HSE gives As on O's site in monoclinic ZrO2 (P21/c) (on the O site with 3 Zr neighbours at a mean 2.09 Å, net spin 0 μB at charge +1 and 1 μB at charge 0, in a metastable form at charge +1) (remark: it has rearranged away from the named sites; one charge is never the lowest (negative U); the carrier changes its orbital on the way; such barriers missed their lab check, and real ones can be far lower) an activation barrier for capture of an electron at charge +1, Marcus model of 0.00 eV. DD-r2SCAN predicts that lithium at the aluminum position (Li_Al) in corundum (alumina) (spin-polarized, total moment 1 μB at charge state -1 and 0 μB at charge state -2) (remark: such barriers missed their lab check, and real ones can be far lower) has a Marcus barrier for hole capture in charge state -2 of 0.12 eV. HISS predicts that In on Si's site next to Sn on Si's site in diamond cubic Si (Fd-3m) (net spin 1 μB at charge 0 and 0 μB at charge -1) (remark: the pair isn't bound at some charges; such barriers missed their lab check, and real ones can be far lower) has an activation barrier for capture of an electron at charge 0, Marcus model of 0.84 eV and a Marcus barrier for hole capture in charge state -1 of 0.15 eV. r²SCAN gives zinc at the indium position (Zn_In) in bixbyite indium oxide (indium site having 6 oxygen neighbours, mean distance 2.19 Å, excess of spin-up over spin-down worth 2 μB at charge +1 and 1 μB at charge 0) (remark: the same atoms are lower as another defect; the host also self-traps holes; from an extrapolated curve; such barriers missed their lab check, and real ones can be far lower) a Marcus barrier for hole capture in charge state 0 of 0.08 eV. HISS gives B on Ge's site next to a vacancy of Ge in diamond-cubic Ge (Fd-3m) (net spin 0 μB at charge -1 and 1 μB at charge -2) (remark: the spin is unsure; the pair isn't bound at some charges; other motions may carry the capture; such barriers missed their lab check, and real ones can be far lower) a Marcus barrier for hole capture in charge state -2 of 0.45 eV. HSE gives rhenium at the titanium position (Re_Ti) in rutile (titanium dioxide) (μ_tot(q = +1) = 2 μB, μ_tot(q = 0) = 3 μB, q = +1 in a metastable atomic configuration) (remark: the carrier changes its orbital on the way; depends on the cell's size; the host also self-traps holes; such barriers missed their lab check, and real ones can be far lower) a Marcus barrier for hole capture in charge state 0 of 0.68 eV. DD-r2SCAN predicts that aluminum at the germanium position (Al_Ge) in rutile germanium dioxide (spin-polarized, total moment 1 μB at charge state 0 and 0 μB at charge state -1) (remark: the carrier changes its orbital on the way; from an extrapolated curve; such barriers missed their lab check, and real ones can be far lower) has an activation barrier for capture of an electron at charge 0, Marcus model of 1.25 eV, a hole capture barrier E_b (classical, CCD, initial charge state q = -1) of 0.04 eV and a Marcus barrier for hole capture in charge state -1 of 0.04 eV. DD-r2SCAN gives nitrogen at the oxygen position (N_O) in cubic scandium oxide (μ_tot(q = +4) = 1 μB, μ_tot(q = +3) = 2 μB, q = +3 in a metastable atomic configuration) (remark: it has rearranged away from the named sites; one charge is never the lowest (negative U); such barriers missed their lab check, and real ones can be far lower) an activation barrier for capture of an electron at charge +4, Marcus model of 0.58 eV, a hole capture barrier E_b (classical, CCD, initial charge state q = +3) of 1.64 eV and a Marcus barrier for hole capture in charge state +3 of 1.46 eV.